Computed values

crystal	space group	case	functional	d_min(Mo–Al) at peak stress (neighbor pairs of the unstrained lattice) [Å]	d_max(Mo–Al) at peak stress over pairs that are neighbors at zero strain [Å]	min. Mo-Mo distance at max. stress (neighbors defined at zero strain) [Å]	longest Mo–Mo bond length at peak stress (bonds as defined in the unstrained crystal) [Å]
Mo₃Al intermetallic	Pm3̄n	Cr₃Si prototype, [111] tensile loading, all other stresses zero	r2SCAN	2.71	3.08	2.59	2.59